DFT results

| Crystal | Case | Theory | Remark | Result |
|---|---|---|---|---|
| a-TiO₂ (4.1 OH/nm²) | reaction C3H9Si* + H2 → C3H10Si + H* at a full inhibitor layer of (dimethylamino)trimethylsilane (bound by SiMe3(NMe2) + H* → SiC3H9* + C2H7N; 3.4 per nm²), 1.46 nm² cell, gas at 10 Pa | transition-state theory on r2SCAN+rVV10 | this method missed its lab check on layers' densities and losses; one patch of a glass that a learned potential made; with estimated vibrations | log10 of the prefactor of the reaction from the adsorbed state in s⁻¹ at 250 °C 10.9; log10 of the rate constant from the adsorbed state in s⁻¹ at 250 °C -10.9 |
| bare Ru(0001) | reaction Ru(tmm)(CO)3 → Ru(tmm)(CO)3* (between the inhibitors; Ru(tmm)(CO)3 = tricarbonyl(trimethylenemethane)ruthenium) at a full inhibitor layer of thiophene (bound by thiophene → C4H4S*; 2.5 per nm²), less one molecule per cell,, 1.57 nm² cell, gas at 10 Pa | transition-state theory on r2SCAN+rVV10 | not checked against measurements; from a constrained structure, not a true saddle; the top may be a constrained point on the way into the layer; with estimated vibrations | log10 of the prefactor of the reaction from the adsorbed state in s⁻¹ at 250 °C 12.8; log10 of the rate constant from the adsorbed state in s⁻¹ at 250 °C 11.3 |
| a-Al₂O₃ (7.2 OH/nm²) | reaction MoF6 → MoF5* + F* at a full inhibitor layer of ethanol (bound by EtOH + OH* → C2H5O* + H2O; 5.4 per nm²), 1.11 nm² cell, gas at 10 Pa | transition-state theory on r2SCAN+rVV10 | not checked against measurements; one patch of a glass that a learned potential made; the slab has a lower form; with estimated vibrations | log10 of the prefactor of the reaction from the adsorbed state in s⁻¹ at 400 °C 13.2; log10 of the rate constant from the adsorbed state in s⁻¹ at 400 °C 5.8 |
| methylated a-SiO₂ slab modeling SiOCH, bearing 2.8 Si-CH₃ groups and 1.4 OH groups per nm² | reaction Ru(tmm)(CO)3 → Ru(tmm)(CO)2* + CO (Ru(tmm)(CO)3 = tricarbonyl(trimethylenemethane)ruthenium) at a full inhibitor layer of pivalic acid (bound by tBuCOOH + OH* → C5H9O2* + H2O; 0.7 per nm²), 1.45 nm² cell, gas at 10 Pa | transition-state theory on r2SCAN+rVV10 | not checked against measurements; a spectator ligand has slipped on or left its metal; from a constrained structure, not a true saddle; one patch of a glass that a learned potential made; the constraint may raise the top; the slab may have a lower form; the true top may be higher; with estimated vibrations | log10 of the prefactor of the reaction from the adsorbed state in s⁻¹ at 250 °C 13.1; log10 of the rate constant from the adsorbed state in s⁻¹ at 250 °C -9.4 |
| pristine Co(0001) | reaction [C5H14NSi]* + Ru(EtCp)2 → EtCp* + [C5H14NSi]Ru(EtCp)* (Ru(EtCp)2 = bis(ethylcyclopentadienyl)ruthenium) at a full inhibitor layer of (dimethylamino)trimethylsilane (bound by SiMe3(NMe2) → SiC5H14N* + ½ H2; 2.0 per nm²), 1.47 nm² cell, gas at 10 Pa | transition-state theory on r2SCAN+rVV10 | not checked against measurements; a structure isn't fully relaxed; from a constrained structure, not a true saddle; with estimated vibrations | log10 of the prefactor of the reaction from the adsorbed state in s⁻¹ at 250 °C 13.1; log10 of the rate constant from the adsorbed state in s⁻¹ at 250 °C -16.5 |
| Cu₂O(100) with 5.6 bridging OH/nm² (model of native copper oxide) | reaction Hf(NMe2)4 → Hf(NMe2)3* + NMe2* (Hf(NMe2)4 = tetrakis(dimethylamido)hafnium) at a full inhibitor layer of 3-hexyne (bound by hexyne + H* → C6H11*; 2.8 per nm²), 1.43 nm² cell, gas at 10 Pa | transition-state theory on r2SCAN+rVV10 | not checked against measurements; a higher saddle may lie on the way; an unconfirmed saddle; with estimated vibrations | log10 of the prefactor of the reaction from the adsorbed state in s⁻¹ at 250 °C 9.9; log10 of the rate constant from the adsorbed state in s⁻¹ at 250 °C -11.4 |
| pristine W(110) | reaction [C2H3O2]* + MoCp2H2 → H* + [C2H3O2]MoH(C5H5)2* (MoCp2H2 = bis(cyclopentadienyl)dihydridomolybdenum) at a full inhibitor layer of acetic acid (bound by AcOH → C2H3O2* + ½ H2; 7.4 per nm²), 1.48 nm² cell, gas at 10 Pa | transition-state theory on r2SCAN+rVV10 | not checked against measurements; from a constrained structure, not a true saddle; with estimated vibrations | log10 of the prefactor of the reaction from the adsorbed state in s⁻¹ at 250 °C 12.2; log10 of the rate constant from the adsorbed state in s⁻¹ at 250 °C -75.6 |
| amorphous Si₃N₄ surface with 4.3 NH₂ nm⁻² and 4.3 NH nm⁻² | reaction N-H* + HfCpCl3 → N-Hf(C5H5)Cl2* + HCl (HfCpCl3 = trichloro(cyclopentadienyl)hafnium) at a full inhibitor layer of acetylacetone (enol) (bound by Hacac + NH2* → C5H7O2* + NH3; 3.4 per nm²), 1.16 nm² cell, gas at 10 Pa | transition-state theory on r2SCAN+rVV10 | not checked against measurements; from a constrained structure, not a true saddle; its edge-sharing tetrahedra may be unusually reactive; one patch of a glass that a learned potential made; the slab has a lower form; with estimated vibrations | log10 of the prefactor of the reaction from the adsorbed state in s⁻¹ at 250 °C 13.1; log10 of the rate constant from the adsorbed state in s⁻¹ at 250 °C -45.8 |
| pristine Mo(110) | reaction Mo(NtBu)2(NMe2)2 → Mo(NtBu)(NMe2)2* + NtBu* (Mo(NtBu)2(NMe2)2 = bis(tert-butylimido)bis(dimethylamido)molybdenum) at a full inhibitor layer of butanal (bound by butanal → C4H7O* + ½ H2; 5.9 per nm²), 1.54 nm² cell, gas at 10 Pa | transition-state theory on r2SCAN+rVV10 | not checked against measurements; a structure isn't fully relaxed; a surface atom is drawn up, over an unknown barrier; from a constrained structure, not a true saddle; its electronic state is in doubt; the inhibitors move aside, over an unknown barrier; with estimated vibrations | log10 of the prefactor of the reaction from the adsorbed state in s⁻¹ at 250 °C 9.5; log10 of the rate constant from the adsorbed state in s⁻¹ at 250 °C -48.3 |
| a-HfO₂ (6.7 OH/nm²) | reaction [CH3O3S]* + HfCl4 → Cl* + [CH3O3S]HfCl3* at a full inhibitor layer of methanesulfonic acid (bound by MeSO3H + OH* → CH3SO3* + H2O; 4.2 per nm²), 1.19 nm² cell, gas at 10 Pa | transition-state theory on r2SCAN+rVV10 | not checked against measurements; from a constrained structure, not a true saddle; one patch of a glass that a learned potential made; the constraint may raise the top; with estimated vibrations | log10 of the prefactor of the reaction from the adsorbed state in s⁻¹ at 250 °C 13.1 |
| bare TiN(100) slab | reaction Ru(EtCp)(dmpd) → Ru(dmpd)* + EtCp* (Ru(EtCp)(dmpd) = (2,4-dimethylpentadienyl)(ethylcyclopentadienyl)ruthenium) at a full inhibitor layer of butylphosphonic acid (bound by BuPO3H2 → PC4H10O3* + ½ H2; 5.6 per nm²), less one molecule per cell,, 1.78 nm² cell, gas at 10 Pa | transition-state theory on r2SCAN+rVV10 | not checked against measurements; a surface atom is drawn up, over an unknown barrier; from a constrained structure, not a true saddle; its electronic state is in doubt; the top may be a constrained point on the way into the layer; with estimated vibrations | log10 of the prefactor of the reaction from the adsorbed state in s⁻¹ at 250 °C 13.6; log10 of the rate constant from the adsorbed state in s⁻¹ at 250 °C -65.8 |
| a-Ta₂O₅ (4.7 OH/nm²) | reaction Hf(NO3)4 → Hf(NO3)3* + NO3* (with one of the surface's OH pulled off it and onto the Hf), 1.27 nm² cell, gas at 10 Pa | transition-state theory on r2SCAN+rVV10 | this method missed its lab check on sticking probabilities; one patch of a glass that a learned potential made; the slab has a lower form; with estimated vibrations | log10 of the prefactor of the reaction from the adsorbed state in s⁻¹ at 250 °C 13.5; log10 of the rate constant from the adsorbed state in s⁻¹ at 250 °C -0.4 |